First-principles data

Compound & Symmetry & Case & Functional & Remark & Result \\
\hline
WMoSi$_2$ & No. 11 & - & r²SCAN & - & ρ$_{calc}$ 9.942 g/cc; average nearest-neighbour interatomic distance 2.433 angstrom; cell parameter a 4.708 angstrom; lattice parameter b 4.165 angstrom; lattice constant c 5.724 angstrom; β (conventional cell) 90.10 deg \\
AgYAl$_4$ & No. 71 & - & rVV10 & doubtful: it includes the strain energy of another functional's geometry & enthalpy of formation -0.2 eV per atom \\
La$_2$TiO$_5$ & No. 63 & - & GGA-PBEsol & - & harmonic average of the effective mass of holes over crystal directions 1.773 m₀ \\
NbO$_2$ & No. 136 & constrained to the TiO$_2$ lattice & PBEsol+DMFT & - & largest long-lived d-shell local moment in the paramagnetic state 0.202 μB; highest instantaneous on-site magnetic moment of the d electrons 1.465 μB; QP mass enhancement 1.236 \\
CuAlBr4 & I-4 & - & PET-OMAD-S+D3(BJ) (machine-learned potential) & - & enthalpy of formation -1.0 eV per atom \\
FeNiSb & No. 189 & - & SevenNet-0 (machine-learned potential) & not the ground state & highest Γ-point phonon frequency of the simulation cell 272.8 cm-1 \\
LiNbO2 & P63/mmc & - & PBEsol0 & - & theoretical band-gap energy 3.0 eV \\
InAl$_3$P$_2$As$_2$ & No. 160 & under 2 GPa & DD-PBE0 & - & theoretical band-gap energy 1.9 eV \\
SrMg$_2$TeO$_6$ & No. 148 & under 7.5 GPa & GGA-PBEsol & without LO-TO splitting & top zone-centre optical mode 767 cm-1 \\
K2NiF4-type Ba$_2$SnO$_4$ & - & uniaxial strain ε = +0.5% along [001] & HSE & - & average lateral strain -0.149 % \\
Sc$_3$S$_4$ & No. 139 & (100) plane strained biaxially by +1.6%, remaining dimensions unchanged & PET-MAD-S 1.6 (machine-learned potential) & - & strain energy 6.457 meV atom⁻¹; mean in-plane stress σ$_∥$ (positive = tensile) 3.134 GPa \\
dehydroxylated pyrophyllite (Al2Si4O11) & P-1 & -1.5% uniaxial strain along [010] & rVV10 & - & theoretical smallest direct gap 3.902 eV \\
MgSc$_2$Ir & No. 123 & - & GGA-PBEsol & - & ρ$_{calc}$ 6.386 g/cc; average nearest-neighbour interatomic distance 2.837 angstrom; cell parameter a 3.105 angstrom; lattice constant c 8.268 angstrom; mean Ir-site bond distance (CN = 8) 2.748 angstrom \\
Mg$_4$MnSe$_2$Te$_3$ & No. 44 & - & HSEsol & not the ground state & atomic volume 30 Å^3/atom \\
Na$_2$AuCoO$_4$ & No. 8 & ε$_{biax}$ = +1.5% in the (100) plane & HSE12s & - & atomic volume 14 Å^3/atom \\
LaAg$_5$ & No. 216 & - & GGA-PBEsol & - & theoretical band-gap energy 0.0 eV \\
WMoC2 & Amm2 & - & HSE & - & mean density of states in a window of roughly ±0.2 eV centred on E$_F$ 0.130 states/eV per atom \\
CaPdAg4 & F-43m & - & GGA-PBEsol & - & mean density of states in a window of roughly ±0.2 eV centred on E$_F$ 0.260 states/eV per atom; G$_{Hill}$ 35.72 GPa; Young's modulus (Voigt–Reuss–Hill average) 95.25 GPa; elastic stiffness c11 131.9 GPa; elastic stiffness c12 76.75 GPa; elastic stiffness c44 42.48 GPa \\
Pt2Mo-type VNi$_2$ & No. 71 & ε$_{biax}$ = -1.6% in the (001) plane & HSE & - & mean density of states in a window of roughly ±0.2 eV centred on E$_F$ 0.556 states/eV per atom; average v$_F$ 5.302 10⁵ m/s; strain energy 7.676 meV atom⁻¹; mean in-plane stress σ$_∥$ (positive = tensile) -7.273 GPa \\
Sn2PbSi5 & P-42m & - & DFT-LDA & - & atomic volume 25 Å^3/atom \\
YScInN$_3$ & No. 44 & - & mBEEF & doubtful & harmonic average of the effective mass of holes over crystal directions 0.638 m₀ \\
Sr$_2$YLuAg$_2$Se$_6$ & No. 8 & - & r²SCAN & - & m$_e$* 0.41 m₀ \\
HfCu$_3$S$_4$ & No. 215 & - & GGA-PBEsol & - & atomic volume 20 Å^3/atom \\
ScGeSe3 & R-3 & - & HSE06+D3(BJ) & - & G$_{Hill}$ 24.95 GPa; Young's modulus (Voigt–Reuss–Hill average) 61.43 GPa; elastic stiffness c11 109.7 GPa; elastic stiffness c12 25.18 GPa; elastic stiffness c13 14.65 GPa; elastic stiffness c33 46.61 GPa \\